According to PET-MAD-S 1.6 (machine-learned potential), P substituting for N (site 3 of 6) in ScAlN2 (space group Pm) (1 in 12) has a substitution energy E_sub of 4.74 eV.

At the hybrid DFT (HSE06) level, substitutional Ge on the P site (GeP) (site 1 of 2) in ordered AlP₀.₅As₀.₅ (space group R3, No. 146) (1 of 8 replaced) (remark: doubtful: it includes the strain energy of another functional's geometry) shows a substitution energy E_sub of 2.02 eV.

At the PET-OMat-S (machine-learned potential) level, substitutional K on the Ca site (KCa) in CaAl₂S₄ (calcium thioaluminate) (space group I422, No. 97) (1 of 4 replaced) shows a substitution energy E_sub of 1.92 eV.

At the r2SCAN+SOC level, substitutional Mg on the In site (MgIn) (next to 2 As and 2 P) in In₂Ga₄P₃As₃ (space group P1, No. 1) (1 of 4 replaced) (remark: doubtful: it includes the strain energy of another functional's geometry) shows a substitution energy E_sub of -0.06 eV.

According to DFT (r2SCAN), substitutional Na on the Sr site (NaSr) in Sr₂Pt₃Sn (space group R3̄m, No. 166) (1 of 8 replaced) has a substitution energy E_sub of 0.79 eV.

At the DFT (r2SCAN) level, substitutional Zn on the Sn site (ZnSn) in rutile tin(IV) oxide (1 of 8 replaced) shows a substitution energy E_sub of 5.18 eV.

At the r2SCAN+rVV10 level, substitutional vanadium on the Ta site in Mn₂Ta₂O₇ (space group C2/m, No. 12) (1 of 6 replaced) (remark: not the ground state) shows a substitution energy E_sub of 1.28 eV.

According to MS0, substitutional S on the O site (SO) in La₃BiO (space group R3̄m, No. 166) (1 of 9 replaced) (remark: doubtful: it includes the strain energy of another functional's geometry) has a substitution energy E_sub of 2.62 eV.

At the DFT (r2SCAN) level, substitutional Ca on the Mg site (CaMg) in MgLa₂Cu₄Si₃ (space group P4̄m2, No. 115) (1 of 4 replaced) shows a substitution energy E_sub of 0.68 eV.

At the hybrid DFT (HSE06) level, substitutional Co on the Pd site (CoPd) in TiPdTe₄ (space group P3̄m1, No. 164) (1 of 4 replaced) (remark: doubtful: it includes the strain energy of another functional's geometry) shows a substitution energy E_sub of 0.21 eV.

At the r2SCAN+D3(BJ) level, Ag substituting for Mg in MgHgSi2P4 (space group I-4) (1 in 8) shows a substitution energy E_sub of 2.31 eV.

At the PET-MAD-S 1.6 (machine-learned potential) level, Na substituting for Ca in Ca3TlN (space group Pm-3m) (1 in 24) shows a substitution energy E_sub of 1.45 eV.

According to PBEsol+D3(BJ), Ca substituting for Sr (site 2 of 2) in Sr2CuSi (space group R3m) (1 in 26) (remark: doubtful: it includes the strain energy of another functional's geometry) has a substitution energy E_sub of -0.09 eV.

According to SevenNet-l3i5 (machine-learned potential), substitutional O on the N site (ON) (5-fold site) in Nb₄N₅ (space group I4/m, No. 87) (1 of 20 replaced) has a substitution energy E_sub of -1.64 eV.

At the DFT-PBEsol level, Co substituting for W in CaWO4 (space group C2/c) (1 in 4) (remark: doubtful) shows a substitution energy E_sub of 8.31 eV.

According to hybrid DFT (HSE06), Re substituting for Mo (8-fold site) in a sheet of MoSTe (1 in 12) (remark: doubtful: it includes the strain energy of another functional's geometry) has a substitution energy E_sub of 1.56 eV.

At the PET-OMat-S (machine-learned potential) level, substitutional W on the Hg site (WHg) in cinnabar (mercury(II) sulfide) (1 of 12 replaced) (remark: doubtful: it includes the strain energy of another functional's geometry) shows a substitution energy E_sub of 1.94 eV.

According to hybrid DFT (HSE06), substitutional Si on the Al site (SiAl) in NiZnAl₄ (space group Fddd, No. 70) (1 of 16 replaced) has a substitution energy E_sub of 0.24 eV.

According to DFT-PBEsol, substitutional Mn on the Cr site (MnCr) in Ba₃Cr₂O₈ (barium chromate(V)) (space group R3̄m, No. 166) (1 of 4 replaced) has a substitution energy E_sub of 1.19 eV.

At the r2SCAN+SOC level, substitutional B on the C site (BC) (next to 6 Ti) in Ti₃TaC₂ (space group R3̄m, No. 166) (1 of 8 replaced) (remark: doubtful: it includes the strain energy of another functional's geometry) shows a substitution energy E_sub of 1.25 eV.

At the DFT (r2SCAN) level, substitutional Al on the B site (AlB) in Mo₂FeB₂ (molybdenum iron boride) (space group P4/mbm, No. 127) (1 of 12 replaced) shows a substitution energy E_sub of 2.57 eV.

At the hybrid DFT (HSE06) level, substitutional As on the Sc site (AsSc) in monoclinic wolframite scandium orthoniobate (1 of 4 replaced) shows a substitution energy E_sub of 7.76 eV.

According to DFT (r2SCAN), substitutional Cu on the Ga site (CuGa) in LaRh₂GaGe (space group I4mm, No. 107) (1 of 5 replaced) has a substitution energy E_sub of 1.42 eV.

At the DFT-PBEsol level, substitutional Si on the As site (SiAs) in NaMgAsO₄ (space group I4̄, No. 82) (1 of 5 replaced) shows a substitution energy E_sub of -2.06 eV.